First-principles data

Task: estimate the PBEsol on HSE06 geometries result for an Au$_{\mathrm{i}}$ center in 4H-SiC (4H polytype, charge +2, spin 1/2, about Cs symmetry, nucleus: Si with 4 C at 1.84 to 1.90 Å, 1 Au at 2.31 Å and 5 Si at 2.40 to 2.49 Å, part of the defect, 3.72 Å from the atom with the most spin).
Answer: spin density integrated over the atom's Voronoi cell 0.021 electrons

Task: estimate the DD-PBE0 on HSE06 geometries result for N on Si's site next to S on Si's site in diamond cubic Si (Fd-3m) (charge 0, spin 1/2, about C3v symmetry, nucleus: Si with 4 Si at 2.35 to 2.38 Å, 3.8 Å from the atom with the most spin, mean of 6 alike) (remark: the cell is far too small for this state; sensitive to the k-mesh).
Answer: spin density integrated over the atom's Voronoi cell 0.011 electrons

Task: estimate the r2SCAN on HSE06 geometries result for an Ir$_{\mathrm{Sn}}$ center in rutile SnO$_2$ (P4$_2$/mnm, #136) (charge +1, spin 1, about D2h symmetry, nucleus: Sn with 6 O at 2.06 to 2.08 Å, 5.87 Å from the atom with the most spin, mean of 4 alike).
Answer: spin density integrated over the atom's Voronoi cell 0.000 electrons

Task: estimate the r2SCAN on HSE06 geometries result for a nearest-neighbor In$_{\mathrm{Hf}}$–La$_{\mathrm{Hf}}$ pair in monoclinic HfO$_2$ (P2$_1$/c, #14) (charge -1, spin 1/2, about C1 symmetry, nucleus: Hf with 7 O at 2.03 to 2.31 Å, 2.16 Å from the atom with the most spin) (remark: this charge is never the stable one).
Answer: spin density integrated over the atom's Voronoi cell 0.001 electrons

Task: estimate the PBEsol on HSE06 geometries result for Hf on Si's site next to S on O's site in α-quartz SiO2 (P3221) (charge +3, spin 1/2, about C1 symmetry, nucleus: Si with 3 O at 1.59 Å and 1 S at 2.34 Å, 2.34 Å from the atom with the most spin).
Answer: spin density integrated over the atom's Voronoi cell 0.002 electrons

Task: estimate the r2SCAN on HSE06 geometries result for a nearest-neighbor Si$_{\mathrm{Al}}$–Si$_{\mathrm{Al}}$ pair in alpha-Al$_2$O$_3$ (charge +1, spin 1/2, about C1 symmetry, nucleus: Si with 6 O at 1.70 to 1.89 Å, part of the defect, 3.77 Å from the atom with the most spin) (remark: this charge is never the stable one).
Answer: spin density integrated over the atom's Voronoi cell 0.007 electrons

Q: What does DD-PBE0 on HSE06 geometries give for a Nb$_{\mathrm{Si}}$ center in zinc-blende Si$_{0.5}$Ge$_{0.5}$ (an ordered alloy, charge 0, spin 1/2, about D2d symmetry, nucleus: Nb with 4 Ge at 2.54 Å, part of the defect and with the most spin)?
A: The spin density integrated over the atom's Voronoi cell is 0.836 electrons.

Task: estimate the PBEsol on HSE06 geometries result for a nearest-neighbor La$_{\mathrm{Zr}}$–Ta$_{\mathrm{Zr}}$ pair in monoclinic ZrO$_2$ (P2$_1$/c, #14) (charge +1, spin 1/2, about C1 symmetry, nucleus: Zr with 7 O at 2.01 to 2.38 Å, 2.22 Å from the atom with the most spin) (remark: a lower, rearranged state exists).
Answer: spin density integrated over the atom's Voronoi cell 0.001 electrons

Task: estimate the r2SCAN on HSE06 geometries result for a Sr$_{\mathrm{Hf}}$ center in ordered Hf$_{0.5}$Zr$_{0.5}$O$_2$ (Pc, #7) (polar orthorhombic phase, Hf and Zr in alternate (001) planes, charge -1, spin 1/2, about C1 symmetry, nucleus: Hf with 7 O at 2.03 to 2.26 Å, 2.08 Å from the atom with the most spin) (remark: this charge is never the stable one).
Answer: spin density integrated over the atom's Voronoi cell -0.013 electrons

Task: estimate the HSE06 result for Tc replacing Zn in zinc oxide (ZnO) (charge +2, spin 1/2, about Cs symmetry, nucleus: Tc with 5 O at 1.84 to 2.15 Å, part of the defect and with the most spin) (remark: the ground state is unsure).
Answer: spin density integrated over the atom's Voronoi cell 0.816 electrons, site-projected net spin of s character (PAW sphere) 0.004 electrons, d-orbital spin population in the atom's PAW sphere 0.775 electrons and f component of the site's PAW-sphere spin magnetisation 0.001 electrons

Q: What does PBEsol on HSE06 geometries give for a nearest-neighbor F$_{\mathrm{O}}$–Sc$_{\mathrm{Mg}}$ pair in MgO (charge +1, spin 1/2, about C2v symmetry, nucleus: F with 5 Mg at 2.08 to 2.24 Å and 1 Sc at 2.26 Å, part of the defect, 2.26 Å from the atom with the most spin)?
A: The spin density integrated over the atom's Voronoi cell is 0.038 electrons.

Q: What does PBEsol on HSE06 geometries give for Ga on Ge's site next to a vacancy of Ge in diamond-cubic Ge (Fd-3m) (at the measured lattice, charge -2, spin 1/2, about Cs symmetry, nucleus: Ge with 4 Ge at 2.45 to 2.52 Å, 2.52 Å from the atom with the most spin, mean of 2 alike) (remark: probably depends on the cell's size; sensitive to the k-mesh)?
A: The spin density integrated over the atom's Voronoi cell is 0.048 electrons.

Task: estimate the HSE06 result for a nearest-neighbor Al$_{\mathrm{Si}}$–Al$_{\mathrm{Si}}$ pair in hafnon (HfSiO$_4$) (charge -1, spin 1/2, about Cs symmetry, nucleus: Hf with 8 O at 2.09 to 2.33 Å, 2.33 Å from the atom with the most spin) (remark: this charge is never the stable one).
Answer: spin density integrated over the atom's Voronoi cell -0.009 electrons, integrated p spin density inside the atomic PAW sphere -0.001 electrons and d-orbital spin population in the atom's PAW sphere -0.009 electrons

Q: What does HSE06 give for a nearest-neighbor Hf$_{\mathrm{La}}$–Sr$_{\mathrm{La}}$ pair in hexagonal La$_2$O$_3$ (charge +1, spin 1/2, about C1 symmetry, nucleus: Hf with 5 O at 2.01 to 2.12 Å, part of the defect, 3.1 Å from the atom with the most spin) (remark: a lower, rearranged state exists)?
A: The spin density integrated over the atom's Voronoi cell is -0.011 electrons, the integrated p spin density inside the atomic PAW sphere is -0.001 electrons and the d-orbital spin population in the atom's PAW sphere is -0.008 electrons.

Q: What does PBEsol on HSE06 geometries give for a Ni$_{\mathrm{Ti}}$ center in rutile TiO$_2$ (P4$_2$/mnm, #136) (charge -1, spin 1/2, about C2h symmetry, nucleus: Ti with 6 O at 1.86 to 2.01 Å, 3.53 Å from the atom with the most spin, mean of 4 alike)?
A: The spin density integrated over the atom's Voronoi cell is 0.021 electrons.

Task: estimate the r2SCAN on HSE06 geometries result for a nearest-neighbor Ti$_{\mathrm{Al}}$–Y$_{\mathrm{Al}}$ pair in AlN (charge -1, spin 1, about Cs symmetry, nucleus: Y with 5 N at 2.12 to 2.80 Å, part of the defect, 3.11 Å from the atom with the most spin).
Answer: spin density integrated over the atom's Voronoi cell 0.069 electrons

Task: estimate the r2SCAN on HSE06 geometries result for F on O's site next to N on O's site in Si2N2O (Cmc21) (charge +1, spin 1/2, about Cs symmetry, nucleus: Si with 1 O at 1.62 Å and 3 N at 1.71 to 1.74 Å, 4.18 Å from the atom with the most spin, mean of 2 alike).
Answer: spin density integrated over the atom's Voronoi cell 0.003 electrons

Task: estimate the PBEsol on HSE06 geometries result for N on O's site next to Zn on In's site in bixbyite In2O3 (Ia-3) (charge -1, spin 1/2, on the In site with 6 O at a mean 2.19 Å, about C1 symmetry, nucleus: Zn with 5 O at 2.01 to 2.22 Å, part of the defect, 2.63 Å from the atom with the most spin).
Answer: spin density integrated over the atom's Voronoi cell 0.023 electrons

Task: estimate the r2SCAN on HSE06 geometries result for a P$_{\mathrm{In}}$ center in InP (charge +1, spin 1/2, about C3v symmetry, nucleus: P with 1 P at 2.28 Å and 3 In at 2.62 to 2.66 Å, 3.98 Å from the atom with the most spin, mean of 3 alike) (remark: its structure isn't quite that of the measured centre).
Answer: spin density integrated over the atom's Voronoi cell 0.075 electrons

Q: What does HSE06 give for a nearest-neighbor Hf$_{\mathrm{Ge}}$–H$_{\mathrm{i}}$ pair in α-quartz GeO$_2$ (charge 0, spin 1/2, about C1 symmetry, nucleus: Hf with 4 O at 1.91 to 2.02 Å, part of the defect, 3.07 Å from the atom with the most spin) (remark: this charge is never the stable one)?
A: The spin density integrated over the atom's Voronoi cell is 0.057 electrons, the site-projected net spin of s character (PAW sphere) is 0.001 electrons, the integrated p spin density inside the atomic PAW sphere is 0.003 electrons and the d-orbital spin population in the atom's PAW sphere is 0.009 electrons.

Q: What does PBEsol on HSE06 geometries give for a Zr$_{\mathrm{Ga}}$ center in GaP (charge -1, spin 1, about Td symmetry, nucleus: Ga with 4 P at 2.33 to 2.37 Å, 3.91 Å from the atom with the most spin, mean of 12 alike) (remark: a mean over unlike nuclei or directions)?
A: The spin density integrated over the atom's Voronoi cell is 0.023 electrons.

Q: What does r2SCAN on HSE06 geometries give for a nearest-neighbor Ga$_{\mathrm{As}}$–N$_{\mathrm{As}}$ pair in GaAs (charge 0, spin 1, about Cs symmetry, nucleus: Ga with 3 As at 2.44 to 2.45 Å and 1 Ga at 2.59 Å, 2.59 Å from the atom with the most spin, mean of 2 alike) (remark: the ground state is unsure)?
A: The spin density integrated over the atom's Voronoi cell is 0.224 electrons.

Task: estimate the r2SCAN on HSE06 geometries result for a Zn$_{\mathrm{C}}$ center in cubic C (Fd-3m, #227) (charge -1, spin 1/2, about C3v symmetry, nucleus: C with 4 C at 1.51 to 1.56 Å, 4.15 Å from the atom with the most spin, mean of 3 alike).
Answer: spin density integrated over the atom's Voronoi cell 0.014 electrons

Task: estimate the PBEsol on HSE06 geometries result for a F$_{\mathrm{O}}$ center in tetragonal ZrSiO$_4$ (I4$_1$/amd, #141) (charge 0, spin 1/2, about Cs symmetry, nucleus: Zr with 7 O at 2.12 to 2.34 Å, with the most spin) (remark: this charge is never the stable one).
Answer: spin density integrated over the atom's Voronoi cell 0.501 electrons